- a-SiO2 with OH coverage of 4.1 nm⁻², surface O atom (bonded to H and Si, and to Al of the adsorbate; donating an H bond to O; 0.5 Å below the adsorbate-free surface's top heavy atom) beside the adsorbed product of the step O-H* + AlCl3 → O-AlCl2* + HCl, coverage 0.69 per nm²: PBEsol ΔSCF on r2SCAN+rVV10 geometries (remark: its lab check passed, but had no case like this; one small patch, and a learned potential made the glass; the surface is metastable, as it has a lower form; the product may have lower forms) O 1s XPS binding energy referred to the vacuum level of the surface before adsorption and calibrated to a single measured peak 539.50 eV, ΔEB(O 1s) relative to the substrate line 1.34 eV
- hydroxylated monoclinic HfO2(-111), with 2.3 terminal OH and 2.3 bridging OH per nm², surface O atom (bonded to Hf, and to Hf of the adsorbate; accepting an H bond from O; level with the adsorbate-free surface's top heavy atom) beside the adsorbed product of the step O-H* + Hf(OiPr)4 → O-Hf(OiPr)3* + iPrOH, coverage 0.76 per nm²: HSE06 ΔSCF on r2SCAN+rVV10 geometries (remark: its lab check passed, but had no case like this; the product may have lower forms) O 1s XPS binding energy referred to the vacuum level of the surface before adsorption and calibrated to a single measured peak 534.94 eV, ΔEB(O 1s) relative to the substrate line -0.25 eV